Simulation summary

P migration along the coincidence-lattice interface of Ir(111) with Si-terminated 3C-SiC(111), lattices matched 4:3 by surface cells, in-plane rotation 30°, SiC lattice strained to fit by 1.9% and 1.9% / r²SCAN (remark: this method missed its lab check; an idealized interface) / Em of the P–vacancy complex on Ir sites, ∥ [-101]: 2.07 eV / Em of the P–vacancy complex on Ir sites, ∥ [1-21]: 2.07 eV / migration activation energy Em of interstitial(cy) P parallel to [-101]: 1.44 eV / migration activation energy Em of interstitial(cy) P parallel to [1-21]: 1.44 eV